Formula & System & Method & Remark & Peak cross-section of the O K-edge absorption (1st of 3 peaks) [Mb] & Peak cross-section of the O K-edge absorption (2nd of 3 peaks) [Mb] & Peak cross-section of the O K-edge absorption (3rd of 3 peaks) [Mb] \\
\hline
amorphous InGaZnO$_{4}$ (a-InGaZnO$_{4}$) & O atom (neighbours Zn at 1.89 Å (which has 4 O), Zn at 1.94 Å (4 O), Ga at 2.01 Å (5 O), In at 2.34 Å (6 O)), quenched, defect-free, sample ID 2, 1 eV broadening applied, energy calibrant: measured ZnO peak & LAK with a full core hole on r2SCAN geometries & not checked against measurements; a learned potential made the glass & 1.14 & 0.68 & 0.51 \\